Calculated properties

orthorhombic Ga4Ru3FeIn4 (Imm2) / GGA-PBEsol (remark: doubtful: the cell and its end members may not have kept one structure) / ΔE_mix vs. Cmcm InRuGa and Cmcm InFeGa 15.96 meV atom⁻¹
SrCaZnP2 (Cmc21) / MACE-MPA-0+D3(BJ) (machine-learned potential) / VRH shear modulus G 36.45 GPa / E_Hill 91.19 GPa / Voigt-Reuss-Hill Poisson ratio ν_VRH 0.251 / polycrystalline longitudinal elastic wave velocity vl 5.372 km/s / polycrystalline transverse sound velocity 3.099 km/s / elastic-constant Debye temperature TD 363.9 K
cubic Co2TiSc (Fm-3m) / GGA-PBEsol (remark: doubtful) / density of states within about 0.4 eV of the Fermi energy 0.867 states/eV per atom / spin polarisation of the electronic states near the Fermi level 5.44 % / largest local magnetic moment (spin contribution) 0.401 μ_B
monoclinic GaY5Ge3 (Cm) / N12 (remark: doubtful: it includes the strain energy of another functional's geometry) / ΔE_mix vs. C2/m Y5Ga4 and C2/m Y5Ge4 -20.25 meV atom⁻¹
orthorhombic Sn2SSe (Pmc21) / DFT-LDA / cell volume per atom 24.4 Å³ per atom
triclinic W2Se3Te (P1), Se-site I (I_Se) (site 6 of 6), 1-in-12 replacement / r2SCAN+D3(BJ) / lattice parameter a 3.364 angstrom / cell parameter along the b axis 5.824 angstrom / c-axis lattice parameter 13.89 angstrom / ⟨d⟩ from the doped site to its 3 NNs 2.778 angstrom / relative change in volume per atom 0.960 %
Sr3PdSn3Bi2 (P-62m), (10-10) surface, 14.1 Å film / GGA-PBEsol / γ_surf 0.46 J/m²
rhombohedral ZnCaAsH (R-3m), (11-20)-oriented surface, 10.2-Å-thick slab / HISS / CBM depth below vacuum 2.64 eV
Zn2Au2Ni, (001) slab, ≈11-Å-thick layer, indices in the ordered crystal's lattice basis / optB86b-vdW / density of states within about 0.2 eV of the Fermi energy 0.449 states/eV per atom
tetragonal MoW4Ta3 (P4/mmm), (110)-oriented surface, 9.0-Å-thick slab / r2SCAN+SOC (remark: doubtful: it includes the strain energy of another functional's geometry) / γ_surf 3.20 J/m²
cubic Laves phase Co2Ta, Ta-site Pt (Pt_Ta), 1-in-8 replacement / MACE-MPA-0 (machine-learned potential) / substitutional energy -0.67 eV
tetragonal Au6LaSi2 (P4/mmm), Si-site Ga (Ga_Si), 1-in-8 replacement / r²SCAN / substitutional energy -0.24 eV
rhombohedral PdLi2TeO6 (R3) / r2SCANh / calculated widest gap in the density of states around EF 3.349 eV / calculated gap between the highest occupied and lowest unoccupied levels 3.349 eV
rhombohedral Tl3TeO3F3 (R3), Tl-site Zn (Zn_Tl) (next to 3 F and 3 O), 1-in-9 replacement / HSE (remark: doubtful) / calculated widest gap in the density of states around EF 1.427 eV
monoclinic NbTlOF4 (C2), Nb-site Ge (Ge_Nb), 1-in-4 replacement / SOGGA / M_tot per cell 1 μ_B / largest local magnetic moment (spin contribution) 0.700 μ_B
monoclinic SrAsO3 (C2/m) / HSE / avg. distance from As to its 6 NNs 1.972 angstrom